DFT results

| Compound | Case | Functional | Remark | Result |
|---|---|---|---|---|
| a free-standing (01-12) film of 8 cation layers cut from α (corundum, R-3c) Al2O3 | indexed on a 4.8 × 4.8 × 13.0 Å cell, with 2 H2O taken up on each face per 24 Å² cell | r²SCAN+rVV10 | not checked against measurements | mean cation Bader charge in cation layer 1 (counted from the surface, mean of both faces) 2.52 e; mean cation Bader charge in cation layer 2 (counted from the surface, mean of both faces) 2.52 e; mean cation Bader charge in cation layer 3 (counted from the surface, mean of both faces) 2.52 e; mean cation Bader charge in cation layer 4 (counted from the surface, mean of both faces) 2.52 e |
| wurtzite Al0.75Sc0.25N with Ca on 4.17% of the cation sites and O on 4.17% of the anion sites | stress-free, one quasi-random Al34Sc12Ca2N46O2 cell, single domain | LDA | not checked against measurements | elastic constant C11 309 GPa; elastic constant C12 152 GPa; elastic constant C13 133 GPa; elastic constant C33 216 GPa; elastic constant C44 98 GPa |
| N-decorated O vacancy near the interface of amorphous SiO2 on amorphous InGaZnO4 | a-InGaZnO4 side of interface 1, d = 0.8 Å | HSE06 | one site in one model | net spin moment (charge state 0) 1 μB; length of the N atom's shortest bond, to Si (charge state 0) 1.781 Å; intrinsic atomic orbital (IAO) charge of the N atom (charge state 0) -0.68 e; largest Hirshfeld spin of one atom, on N (charge state 0) 0.79 μB |
| interstitial Mo in a-SiCN:H with 39 at.% H | q = +2 e, Fermi level in mid-gap, arithmetic mean over the global-minimum sites of the cells | PBEsol on r²SCAN geometries | not checked against measurements; the glass is a bond-switching model; the glass settled further in some cells; this method may prefer other sites | solution energy (against bulk Mo) 5.06 eV; solution energy (against a free Mo atom) -2.06 eV |
| an isolated pair of neutral N and Cr atoms | lowest electronic state found, spin-unrestricted | scalar-relativistic LDA | unlike r2SCAN's | net number of unpaired spins (0.6 Å apart) 1 |
| polar Pca2₁ ZrO2 containing Sr on 3.12% of cation sites together with compensating O-site vacancies on 1.56% of O sites | ε_biax = -2%, (111) film, one Zr31SrO63 SQS, monodomain, axes: 1 long, 3 along P (P = 0 in fluorite) | r²SCAN+rVV10 | - | clamped-ion piezoelectric constant e33 0.61 C/m²; internal-strain part of the piezoelectric constant e33 -2.91 C/m²; clamped-ion elastic constant C33 429 GPa |
| Ru solute atom at the [001] symmetric tilt Σ5 (210) grain boundary in face-centred cubic Ir | 1 solute atom per 0.83 nm² | PBEsol | only its sign in r2SCAN was checked against measurements; the fracture surfaces are metastable | Rice-Wang change in the work of separation per solute atom (negative if embrittling) (solute at its most stable site on either fracture surface) -0.02 eV |
| a Si dangling bond (backed by three C) near the interface of Al2O3 on 4H-SiC(0001) | 0.8 Å into the 4H-SiC from interface 1, the Si face, (0001), of 4H-SiC against Al2O3, total charge 0, reaction: Si-H → bare Si + H in a nearby bond | HISS + transition-state theory with a kT/h prefactor | one path at one site in one model; the bonds that change differ from those named; the same calculation in HSE06 missed its lab check | log10 of the zero-point-corrected forward rate per second (at 125 °C) -43.9; log10 of the zero-point-corrected forward rate per second (at 400 °C) -20.5; log10 of the zero-point-corrected reverse rate per second (at 125 °C) 7.8; log10 of the zero-point-corrected reverse rate per second (at 400 °C) 10.1 |